First-principles data

formula & space group & system & method & remark & result \\
\hline
AuPb3 & I-42m & r2SCAN structure & r²SCAN+SOC & - & ballistic conductance per area (across the (001) plane) 0.341 ×10¹⁵ S/m²; ballistic conductance per area (across the (100) plane) 0.236 ×10¹⁵ S/m²; ballistic conductance per area (across the (110) plane) 0.230 ×10¹⁵ S/m²; ballistic conductance per area (across the (101) plane) 0.327 ×10¹⁵ S/m²; ballistic conductance per area (across the (111) plane) 0.314 ×10¹⁵ S/m² \\
polar orthorhombic (Pca21) ZrO2 with Mg on 3.12% of the cation sites and compensating vacancies on 1.56% of the O sites & - & clamped to the polar phase's (001) plane at -3% biaxial strain, in its own lowest orientation, one quasi-random Zr31MgO63 cell & DFT (PBEsol) & not checked against measurements & shortest edge of the pseudocubic cell 4.897 Å; middle edge of the pseudocubic cell 5.090 Å; longest edge of the pseudocubic cell 5.310 Å \\
orthorhombic Pca2_1 HfO$_2$:Y (6.25% of cation sites) with compensating vacancies on 1.56% and additional uncompensated vacancies on 1.56% of the O sites & - & fully relaxed (zero stress), one Hf$_{30}$Y$_2$O$_{62}$ SQS realization, single ferroelectric domain, Voigt axes 1 ∥ long lattice vector and 3 ∥ P counted from fluorite & DFT (PBEsol) & not checked against measurements & piezoelectric constant d33 -2.5 pm/V; piezoelectric constant d31 -1.7 pm/V; piezoelectric constant d32 -1.9 pm/V; piezoelectric constant d15 -2.0 pm/V; piezoelectric constant d24 8.3 pm/V; piezoelectric constant d33,f of a clamped film (along c) -3.69 pm/V \\
non-crystalline In-Zn oxide of metal composition In:Zn = 1:1 & - & O atom (of those within 4 Å) whose 1s level changes most at an O vacancy holding one H (charge -1; with two electrons trapped on metals) & r²SCAN ΔSCF & not checked against measurements; a learned potential made the glass; most sites may ionize in a larger cell; some sites aren't minima in HSE06; most sites are probably less stable than at charge +1 & scatter (1σ) of the core-level O 1s binding-energy shift (over 5 sites) 0.67 eV \\
Al/Cu(100), single adatom at a close-packed step & - & - & r²SCAN+rVV10 & - & energy at the step's foot relative to the terrace -0.506 eV \\
reaction Ru(C6H6)(chd)(g) + 24 N2O(g) → Ru(s) + 12 CO2(g) + 7 H2(g) + 24 N2(g) & - & chd: 1,3-cyclohexadiene & RPBE//rev-vdW-DF2 & this method missed its lab check, putting depositions too far uphill & electronic reaction energy -57.24 eV; reaction free energy with each gas at 1 bar (200 °C) -71.66 eV; reaction free energy with each gas at 1 bar (300 °C) -74.20 eV; reaction free energy with each gas at 1 bar (400 °C) -76.79 eV \\
hydroxylated (101) surface of α-cristobalite SiO$_2$ with 4.9 single silanol groups nm⁻² & - & etch step (*O)3Si(OH) + FNO(g) → (*O)3SiF + OH(NO)(g) (FNO replacing OH), simulation cell with a 1.63 nm² cross-section parallel to the surface & HSE06-D3(BJ)//r²SCAN+rVV10 & not checked against measurements & adsorption energy before reaction (negative if bound) -0.39 eV; reaction energy (from the separated reactants to the separated products) -0.51 eV; reaction energy (from the separated reactants to the separated products, at the best site found) -0.60 eV; reaction energy (from the separated reactants to the adsorbed products, before desorption) -0.91 eV; desorption energy of the gaseous product 0.40 eV \\
rutile GeO$_2$ & - & defect pair of an O-site vacancy and N incorporated on the O sublattice ($\mathrm{V_{O}}$–$\mathrm{N_{O}}$), most stable configuration of each charge state & DD-r²SCAN & not checked against measurements & relaxation volume (charge -1, Fermi level at the valence band top) 3.8 Å³; relaxation volume (charge -1, Fermi level at the conduction band bottom) -4.5 Å³; slope of the formation energy with tensile biaxial strain in the (001) plane (charge -1, Fermi level at the valence band top) -181 meV/%; slope of the formation energy with tensile strain under uniaxial stress along [100] (charge -1, Fermi level at the valence band top, minimum over orientations) -53 meV/%; slope of the formation energy with tensile strain under uniaxial stress along [100] (charge -1, Fermi level at the valence band top, maximum over orientations) -42 meV/% \\